DFT results

compound; symmetry; system; functional; remark; result
trigonal TiTa₂Nb₃N₆; P3m1; -; GGA-PBEsol; -; energy of formation -1.38 eV/atom
cubic Cs₃OI; Pm3̄m; in the Rb₃OI lattice; r²SCAN; -; "mean distance to the nearest neighbour 3.019 Å; mean distance from the Cs site to its 2 nearest neighbours 2.788 Å"
Hf2Ti2CN; Cmmm; -; PET-OMAD-S (machine-learned potential); without LO-TO splitting; top optical phonon 647 cm-1
monoclinic CaLi₂SiSTe₃; Cm; -; r²SCAN; -; "lowest optical phonon at the zone centre (negative if imaginary) 65.07 cm⁻¹; mean electronic relative permittivity 6.070; long-wavelength refractive index (mean over directions) 2.464"